First-principles data

| Crystal | Symmetry | Case | Method | Remark | Result |
|---|---|---|---|---|---|
| amorphous In-Ga-Zn oxide (In:Ga:Zn = 3:1:2) | - | H atom (neighbours Zn at 1.65 Å (which has 3 O), Zn at 1.87 Å (3 O); nearest O at 2.39 and 2.74 Å) at an O vacancy with one H 2.8 Å away (charge -1; as H on metal; the missing O was bonded to 2 In, 1 Ga and 1 Zn; the metals nearest to the vacant site are In at 1.5 Å, In at 2.1 Å, Zn at 2.2 Å, Ga at 2.2 Å and Ga at 3.4 Å) | LAK on r2SCAN geometries | such values missed their lab check, which had only other elements; a learned potential made the glass; metals trap two of the electrons, and in HSE06 such forms are almost never as stable as charge +1 | quadrupole coupling C_Q of ²H 0.049 MHz; field-gradient asymmetry η 0.48 |
| polar Pca2₁ phase of HfO2 with 3.12 cat.% Sc and H on 1.56% of anion sites | - | stress-free, one quasi-random Hf31ScO63H cell, uniform polarization reversal with the polar and spacer layers swapping roles | HSE06 on r2SCAN+rVV10 geometries | another path to the same state is lower | calculated band gap (at the transition state) 6.31 eV |
| antipolar orthorhombic (Pbca) ZrO2 with Ga on 6.25% of the cation sites and compensating vacancies on 1.56% of the O sites | - | clamped to the polar phase's (111) plane at +3% biaxial strain, in its own lowest orientation, one quasi-random Zr30Ga2O63 cell | r2SCAN+rVV10 | not checked against measurements; the polar phase is strongly distorted | energy relative to the polar Pca21 film 25.5 meV per formula unit |
| a shorted capacitor of tetragonal (P4mm) PbZr0.5Ti0.5O3 (001) between LaO-ended LaNiO3(001) electrodes | - | 17 cation planes thick, ending in (Zr,Ti)O2, ordered alloy, cubic perovskite LaNiO3 strained to fit the film, abrupt single-domain model, planes counted from the interface that the polarization points away from | r2SCAN+rVV10 | not checked against measurements; the electrode is strained by up to 5.1% | density of states at the Fermi level in cation plane 13 0.00033 per eV per cation; density of states at the Fermi level in cation plane 14 0.00044 per eV per cation; density of states at the Fermi level in cation plane 15 0.016 per eV per cation; density of states at the Fermi level in cation plane 16 0.0043 per eV per cation; density of states at the Fermi level in cation plane 17 0.17 per eV per cation |
| barium-doped Hf0.75Zr0.25O2 in the polar Pca2_1 phase, Ba on 6.25% of cation sites with compensating V_O on 3.12% of O sites | - | stress-free, one quasi-random Hf23Zr7Ba2O62 cell | hybrid DFT (HSE06) | - | mean static permittivity (at fixed strain) 22.8; static permittivity along the long axis a (at fixed strain) 21.1; static permittivity along b (at fixed strain) 22.6; static permittivity along the polar axis c (at fixed strain) 24.6 |
| monoclinic HfO2 | No. 14 | substitutional cobalt on the hafnium site (Co_Hf), charge -2, 3 unpaired electrons | DFT (r2SCAN) | - | distance from Co to O (the 7th nearest O) 2.40 Å; stretching force constant between Co and O (the 7th nearest O) -1.2 eV/Å² |
| Al2SiO5/GaN(0001) interface | - | added S atom (bonded to 3 Ga at 2.23 to 2.26 Å; 0.6 Å into the GaN from the interface at the N face (000-1) of GaN) at an N dangling bond (backed by three Ga) with S in place of the N (charge +1; spin moment 1 μB; 0.6 Å into the GaN from the interface at the N face (000-1) of GaN) in a stack | r2SCAN ΔSCF on HSE06 geometries | atoms' shifts narrowly missed their lab check; one small model of the interface; the mean of any spin-split line; its carriers may lie in a trap of the stack's own | core-level S 2p3/2 binding energy (from the valence band maximum of GaN, calibrated to one measured line) 160.93 eV |
| Si(100)(2×1) with two H atoms per dimer (one on each Si) | - | etch step (*Si)2(*SiH)SiH + HCl(g) → (*Si)2SiHCl + *SiH2 (HCl breaking the Si-Si dimer bond; biaxially strained by +2%), 1.23 nm² cell | RPBE//r2SCAN+rVV10 | not checked against measurements | adsorption energy before reaction (negative if bound) 0.15 eV |
| Co diffusion along the Σ3 (111)[1-10] symmetric tilt grain boundary in fcc Cu | - | - | RPBE | the same calculation in r2SCAN missed its lab check | activation energy including any defect formation (along [1-10]) 1.85 eV; activation energy including any defect formation (along [11-2]) 1.85 eV; activation energy in the easiest direction minus the bulk's 0.01 eV; activation energy in the easiest direction minus the bulk's, plus the segregation energy 0.01 eV |
| P atom occupying an Ti site in amorphous TiSi | - | mean over sites | PBEsol on r2SCAN geometries | not checked against measurements; a learned potential made the glass; other atoms move most in some hops; some hops don't start from their lowest state; some hops differ from the host atom's; sites were chosen for an easy hop of the host's atom | activation energy of the vacancy hop relative to Ti's own (barrier difference less binding) -0.18 eV |
| gaseous Co(acac)(C4H6) | - | name: (acetylacetonato)(butadiene)cobalt | ωB97X-D3(BJ) | - | zero-point energy 5.483 eV |
| gas-phase ligand exchange PtH2(CH3)Cp + BH3 → PtH3Cp + BH2CH3 | - | - | PW6B95-D3(BJ)//ωB97X-D3(BJ) | not checked against measurements; a lower saddle may exist; part of the path wasn't followed, so the barrier may be higher | transition-state enthalpy at 298 K (relative to the separated reactants, singlet path) 56.6 kJ/mol |
| interstitial F at the Si-terminated NiSi2(111)/N-terminated TiN(111) coincidence interface | - | one solute atom per 0.88 nm², matched at 7:12 surface cells, rotated by 10.9°, TiN strained by -2.8% and -2.8% | DFT (r2SCAN) | not checked against measurements; an idealized interface, with no sites tried inside the TiN | segregation energy from an interstitial site in bulk NiSi2 (negative if bound) (most stable site) -2.28 eV |
| bare Pd(111) | - | reaction N2H4 → NH2* + NH2* (dissociative adsorption), 1.05 nm² cell | transition-state theory on RPBE//r2SCAN+rVV10 | r2SCAN+rVV10 missed its lab check on barriers; its electronic state is in doubt | log10 of the rate constant of crossing the barrier in s⁻¹ (from the adsorbed state, 100 °C) 0.8; log10 of the rate constant of crossing the barrier in s⁻¹ (from the adsorbed state, 200 °C) 3.3; log10 of the rate constant of crossing the barrier in s⁻¹ (from the adsorbed state, 300 °C) 5.0; log10 of the rate constant of crossing the barrier in s⁻¹ (from the adsorbed state, 400 °C) 6.2 |
| gaseous VOBr2 | - | name: dibromooxovanadium | binary-encounter-Bethe (BEB) theory on Hartree-Fock orbitals with an ωB97M-V threshold | not checked against measurements; its ionization threshold is unsure | total electron-impact ionization cross section at 12 eV 0.158 Å² |
| amorphous oxide of Ga and Zn in the atomic ratio 1:2 | - | O atom (bonded to 1 Ga and 3 Zn at 1.88 to 2.09 Å), defect-free, quenched sample 3 | DFT (r2SCAN) | such values missed their lab check; a learned potential made the glass | quadrupole coupling C_Q of ¹⁷O -2.60 MHz; field-gradient asymmetry η 0.69 |
| Pca2_1 ZrO2(001) ferroelectric capacitor with RuAl(110) top and bottom electrodes in short circuit | - | 8 cation planes thick, CsCl-type RuAl strained to fit the film, abrupt single-domain model, polarization counted from cubic fluorite | r2SCAN+rVV10 | not checked against measurements | out-of-plane electric field in the film (negative if it opposes the polarization) 2.2 MV/cm |
| clean Mo(110) surface | - | Al atom (in C3H11AlN; bonded to 2 H and N, and to 3 Mo of the surface) of reacted AlH3(NMe3) (split into C3H11AlN (on Mo) and H (on Mo)), coverage 0.89 per nm² | RPBE ΔSCF on r2SCAN+rVV10 geometries | its lab check passed, but had no case like this; its calibration, in a metal, may not carry over; other products may be lower | core-level Al 2p3/2 binding energy (from the Fermi level, calibrated to one measured line) 73.00 eV |
| hydroxylated anatase TiO2 (001) facet with 4.7 singly coordinated OH groups per nm² | - | surface O atom (bonded to 2 Ti, and to Mo of the adsorbate; 1.1 Å below the adsorbate-free surface's top heavy atom) beside the adsorbed product of the step O-H* + MoO2Cl2 → O-MoO2Cl* + HCl, coverage 0.78 per nm² | PBEsol ΔSCF on r2SCAN+rVV10 geometries | its lab check passed, but had no case like this; the real surface's full reconstruction is left out; the product may have lower forms | core-level O 1s binding energy (from the vacuum level of the adsorbate-free surface, calibrated to one measured line) 536.12 eV; core-level O 1s binding-energy shift (relative to the substrate's own line) 0.44 eV |
| amorphous InGaZnO4 (cooled at 270 K/ps) | - | O atom (bonded to 1 Ga and 2 Zn; 3.64 Å from the defect) at interstitial H (charge -1; as a hydroxyl; nearest metals Zn at 2.3 Å, Zn at 2.4 Å, In at 3.0 Å, Ga at 3.0 Å and In at 3.0 Å) | DFT (r2SCAN) | such values missed their lab check; a learned potential made the glass; metals trap two of the electrons, and in HSE06 such forms are almost never as stable as charge +1 | quadrupole coupling C_Q of ¹⁷O 5.01 MHz; field-gradient asymmetry η 0.75 |
| an O vacancy with added NH near the interface of SiO2 on the polar faces of 4H-SiC (model 3) | - | 0.8 Å into the amorphous SiO2 from interface 1, the Si face, (0001), of 4H-SiC against SiO2 | TASK | one site in one model; one charge is only metastable; the passivant doesn't stay bonded at the defect; the same calculation in HSE06 missed its lab check | transition level above valence band of 4H-SiC (0/-2) 3.00 eV |
| the reaction CHCH(CH)O* → CHCHO* + CH* on Ir(100) | - | - | RPBE//rev-vdW-DF2 | not checked against measurements | reaction energy (each species adsorbed separately) -1.16 eV |
| rupture of the Si–N linkage of Si(NHSiH3)2F-NHSiH3, a molecular model of silicon nitride, by HF together with H3PO4 in aqueous medium | - | 3 further explicit waters, etchant at 1 mol/L, its parts already together, associative path | LC-ωPBE-D3(BJ)/SMD//B3LYP-D4 | this method missed its lab check | Gibbs energy of the first intermediate relative to the separated reactants (adduct, 25 °C) -10.4 kJ/mol; Gibbs energy of the second transition state relative to the separated reactants (H transfer, 25 °C) -1.9 kJ/mol |
| amorphous In-Zn oxide (In:Zn = 1:2) | - | Zn atom (bonded to 4 O; 3.11 Å from the defect) at interstitial H (charge -1; as H on metal; nearest metals Zn at 1.6 Å, In at 2.2 Å, Zn at 2.4 Å, In at 3.1 Å and Zn at 3.1 Å) | HSE06 on r2SCAN geometries | such values missed their lab check; a learned potential made the glass; usually not the lowest form at this charge | quadrupole coupling C_Q of ⁶⁷Zn 25.7 MHz |
| amorphous In-Ga-Zn-O (In:Ga:Zn = 1:1:2) | - | O atom (bonded to 2 In and 2 Zn; 3.98 Å from the defect) at interstitial H (charge +1; as a hydroxyl; nearest metals Ga at 2.4 Å, Zn at 2.5 Å, Ga at 2.7 Å, Zn at 2.8 Å and In at 2.9 Å) | DFT (r2SCAN) | such values missed their lab check; a learned potential made the glass | quadrupole coupling C_Q of ¹⁷O 2.14 MHz; field-gradient asymmetry η 0.51 |
| gas-phase dissociative ionization e⁻ + SnMe3(iPr) → SnMe3⁺ + iPr + 2 e⁻ | - | - | CCSD(T)//ωB97X-D3(BJ) | not checked against measurements | thermochemical threshold energy at 0 K 9.10 eV |
| gaseous Mo(NMe2) | - | name: (dimethylamido)molybdenum | binary-encounter-Bethe (BEB) theory on G0W0 levels//ωB97X-D3(BJ) | not checked against measurements | total electron-impact ionization cross section at 50 eV 16.1 Å²; total electron-impact ionization cross section at 70 eV 16.5 Å²; total electron-impact ionization cross section at 100 eV 15.7 Å²; total electron-impact ionization cross section at 200 eV 12.2 Å²; total electron-impact ionization cross section at 500 eV 7.08 Å²; total electron-impact ionization cross section at 1000 eV 4.27 Å² |
| theta-Al2O3 | - | nitrogen-vacancy pair (N_O–V_Al), charge -3, spin 1/2, on the Al site with 4 O at a mean 1.77 Å and the O site with 3 Al at a mean 1.83 Å, about Cs symmetry, nucleus: Al with 5 O at 1.87 to 2.06 Å and 1 N at 1.92 Å, 1.92 Å from the atom with the most spin, mean of 2 alike | PBEsol on HSE06 geometries | - | quadrupole coupling eQVzz/h of ²⁷Al -6.72 MHz; net spin on the atom (in its Voronoi cell) 0.002 electrons |
| a-SiO2 terminated by OH at an areal density of 4.1 nm⁻² | - | band of the umbrella of CH3 bonded to C (one mode per cell) at the reacting site after the step O-H* + O-Si(nPr)Cl2* → (O)2Si(nPr)Cl* + HCl (earlier: Si(nPr)Cl3 binds at O-H and loses Cl as HCl), 1.5 nm² cell | DFT (PBEsol) | not checked against measurements; one small patch, and a learned potential made the glass; the product may have lower forms; rough, from few k-points | infrared intensity (per cell, summed over both in-plane directions) 0.1 km/mol |
| amorphous In-Ga-Zn-O (In:Ga:Zn = 5:1:6) | - | Zn atom (bonded to 4 O; 2.92 Å from the defect) at interstitial H (charge -1; as a hydroxyl; nearest metals Zn at 2.4 Å, In at 2.4 Å, Zn at 2.4 Å, In at 2.5 Å and Zn at 2.9 Å) | DFT (r2SCAN) | not checked against measurements; a learned potential made the glass; the structure isn't a minimum in HSE06; it may ionize in a larger cell; metals trap two of the electrons, and in HSE06 such forms are almost never as stable as charge +1; without the cell's charged background, about 0.2 eV higher per unit of positive charge; with the core hole its sign may differ | initial-state Zn 1s binding-energy shift (relative to its element's mean in the defect-free film) -0.23 eV; initial-state Zn 1s binding-energy shift (relative to the same atom without the defect) -0.06 eV |
| amorphous SiOₓ with x = 1.5 (modelled as Si44O66) | - | reaction Si-O + HCl → Si-Cl + H-O of one molecule with one Si-O bond, at one 1.63 Å bond picked as typical, with the attacked Si bonded to 4 O, and the leaving O to 2 Si at an angle of 156° to the bond, in the product | r2SCAN+rVV10 | the glass is a bond-switching model | Bader charge of the attacked Si 3.19 e; Bader charge of the leaving O -1.46 e; Bader charge of the molecule's Cl -0.76 e; Bader charge of the transferred H 0.65 e |
| amorphous In-Ga-Zn-O (In:Ga:Zn = 2:3:1) | - | Ga atom (bonded to 4 O; 3.69 Å from the defect) at an O vacancy holding one H (charge +1; as H on metal; the missing O was bonded to 2 Ga and 1 Zn; nearest metals Ga at 1.7 Å, Ga at 1.7 Å, Zn at 2.6 Å, Ga at 3.5 Å and Zn at 3.5 Å) | HSE06 on r2SCAN geometries | such values missed their lab check; a learned potential made the glass; includes a lasting rearrangement of the glass | quadrupole coupling C_Q of ⁷¹Ga 11.0 MHz |